Calculated properties

Q: What does PBE+D3(BJ) give for SiTe<sub>2</sub> (silicon ditelluride) (space group P-3m1, No. 164)?
A: The cell volume per atom is 26.4 A^3/atom.

Task: estimate the PET-OMat-S (machine-learned potential) result for wurtzite-derived N<sub>4</sub>WZn<sub>3</sub> (biaxial ε<sub>∥</sub> = -1.2%, (100) plane).
Answer: cell volume per atom 12.4 A^3/atom

Q: What does r2SCAN give for LaRhGe3 (space group I4mm) (+1.2% biaxial strain in the (110) plane)?
A: The cell volume per atom is 20.1 A^3/atom.

Task: estimate the PBE result for NbTa (space group P4/mmm).
Answer: cell volume per atom 18.5 A^3/atom